Computed values

* clean (110) surface of tungsten, surface W atom (bonded to 10 W, and to Ti and Br of the adsorbate; level with the adsorbate-free surface's top heavy atom; one of 4 alike) beside reacted TiBr4 (split into Br2Ti (on W) and 2 × Br (on W)), 0.88 nm⁻² coverage: r2SCAN ΔSCF on r2SCAN+rVV10 geometries (remark: its lab check passed, but had no case like this; other products may be lower) core-level W 4f7/2 binding energy (from the Fermi level, calibrated to one measured line) 31.08 eV, core-level W 4f7/2 binding-energy shift (relative to the substrate's own line) -0.31 eV, initial-state part of the W 4f7/2 shift (relative to the substrate's own line) -0.22 eV, final-state (screening) part of the W 4f7/2 shift (relative to the substrate's own line) -0.09 eV
* amorphous Al2O3 with a surface fluorine density of 7.2 nm⁻², W atom (bonded to 6 C) of intact adsorbed W(CO)6, 0.90 nm⁻² coverage: HSE06 ΔSCF on r2SCAN+rVV10 geometries (remark: its lab check passed, but had no case like this; one small patch, and a learned potential made the glass; the surface is metastable, as it has a lower form; its calibration, in a metal, may not carry over; less sure for a transition metal in a compound) core-level W 4f7/2 binding energy (from the vacuum level of the adsorbate-free surface, calibrated to one measured line) 38.30 eV